crystal; system; method; remark; result
the reaction MoO2I2* + Zn* → MoO2I* + ZnI* on Mo(110) precovered with 14.3 Zn per nm²; 1.12 nm² cell; harmonic transition-state theory on optB88-vdW//rev-vdW-DF2; "the same calculation in rev-vdW-DF2 missed its lab check on clean surfaces' barriers; an adsorbed state may be short-lived; it may split as it lands; no saddle, as the path falls straight to the products; may be too fast, as any rise to the separated fragments isn't counted"; "log10 of the forward rate constant in s⁻¹ (200 °C, per site at unit coverages) 12.8; log10 of the forward rate constant in s⁻¹ (300 °C, per site at unit coverages) 12.9; log10 of the forward rate constant in s⁻¹ (400 °C, per site at unit coverages) 12.9"
conversion of adsorbed RuHF4 and adsorbed hydrogen into adsorbed RuF4 and adsorbed H2 on Al/Ru-terminated RuAl(110); -; harmonic transition-state theory on optB88-vdW//rev-vdW-DF2; "the same calculation in rev-vdW-DF2 missed its lab check on barriers; only an estimate, as no saddle converged"; "log10 of the forward rate constant in s⁻¹ (200 °C, per site at unit coverages) 0.1; log10 of the forward rate constant in s⁻¹ (300 °C, per site at unit coverages) 2.4; log10 of the forward rate constant in s⁻¹ (400 °C, per site at unit coverages) 4.1; log10 of the backward rate constant in s⁻¹ (300 °C, per site at unit coverages) -1.2"
H2O2* → 2 OH* on Cl-precovered Ir(111) (7.8 Cl/nm²); slab area 1.03 × 10⁻¹⁴ cm² per cell; harmonic transition-state theory on r²SCAN+rVV10//rev-vdW-DF2; "the same calculation in rev-vdW-DF2 missed its lab check on clean surfaces' barriers; the layer rearranges into a higher form than its reference, and a lower one may exist; the saddle has no imaginary mode on a rigid slab; the search may have missed a lower arrangement of the layer; the saddle is mainly another motion than the bond's breaking"; "log10 of the forward rate constant in s⁻¹ (200 °C) 10.5; log10 of the forward rate constant in s⁻¹ (300 °C) 10.9; log10 of the forward rate constant in s⁻¹ (400 °C) 11.2; log10 of the backward rate constant in s⁻¹ (300 °C, per site at unit coverages) -6.1"
CHCHCH* fragmentation step giving C2H2* + CH* on an Rh(100) slab; -; harmonic transition-state theory on r²SCAN+rVV10//rev-vdW-DF2; the same calculation in rev-vdW-DF2 missed its lab check on barriers; "log10 of the forward rate constant in s⁻¹ (200 °C) 4.9; log10 of the forward rate constant in s⁻¹ (300 °C) 6.4; log10 of the forward rate constant in s⁻¹ (400 °C) 7.4; log10 of the backward rate constant in s⁻¹ (300 °C, per site at unit coverages) -1.7"
reaction N2H4* → 2 NH2* on Ru(10-15) precovered with 0.6 cymene per nm²; 1.69 nm² cell, cymene: p-cymene; harmonic transition-state theory on r²SCAN+rVV10//rev-vdW-DF2; "the same calculation in rev-vdW-DF2 missed its lab check on clean surfaces' barriers; the search may have missed a lower arrangement of the layer"; "log10 of the forward rate constant in s⁻¹ (200 °C) 8.1; log10 of the forward rate constant in s⁻¹ (300 °C) 9.1; log10 of the forward rate constant in s⁻¹ (400 °C) 9.7; log10 of the backward rate constant in s⁻¹ (300 °C, per site at unit coverages) -15.4"